Simulation summary

r²SCAN+rVV10 gives langasite-type La₃Ga₅SnO₁₄ a density of 6.06 g cm⁻³, an energy relative to the most stable decomposition products of 13 meV/atom and an E_coh per atom of 5.80 eV atom⁻¹.

r²SCAN+rVV10 predicts that BaBiAs₂ (#12) has a formation energy per atom of -0.71 eV atom⁻¹.

r²SCAN+rVV10 predicts that Mg₇Tl₅ (#65) has a K0 of 41 GPa.

DFT-r2SCAN predicts that Mg₃Rh₂Hg (#12) has a V/N of 16.1 Å^3/atom.

r²SCANh gives CaSn₇Nb₈O₂₈ (#5) a calculated band gap of 2.76 eV.

r²SCAN+rVV10 gives the (011̄5) surface of Sc₄Sb₃Se (#166) a work function φ of 3.94 eV.

HSE06+D3 predicts that K₃BiTe₃ (#198) has a formation energy per atom of -0.90 eV atom⁻¹.

DFT-r2SCAN predicts that Er₂CuGe₄O₁₂ (#2) has a formation energy per atom of -2.29 eV atom⁻¹.

G0W0 from r²SCAN predicts that ScAl₃N₄ (#8) has a one-shot GW band gap of 5.43 eV.

DFT-r2SCAN gives Ga₇AlP₈ (#216) (anion: P) an energy change on hydrolysis to give PH₃ of -1.93 eV per H₂O.

DFT-HSE06 gives Cu2ZnSiSe4 (Pc) a lowest energy change on exchanging the positions of two dissimilar atoms of 0.25 eV.

r²SCAN, against HSE06's band edges gives the C_O defect in Cd₄OS₃ (#31) a min(ET − EV, EC − ET) for the deepest defect level of 0.83 eV.

DFT-r2SCAN gives NaInSnO₄ (#62) a density of 6.19 g cm⁻³ and an E_coh per atom of 4.46 eV atom⁻¹.

r²SCAN, against HSE06's band edges gives the Clᵢ defect in γ-TeO₂ a depth of the donor charge transition level from the CBM of 3.01 eV, an energy of the defect's acceptor level (E_VBM = 0) of 1.24 eV and a min(ET − EV, EC − ET) for the deepest defect level of 1.24 eV.

DFT-HSE06 gives LaCuW₂O₈ (#2) a calculated minimum direct energy gap of 2.73 eV.

DFT-r2SCAN gives MgTiRh (P4/nmm) a magnetization M of 0.00 μB per atom.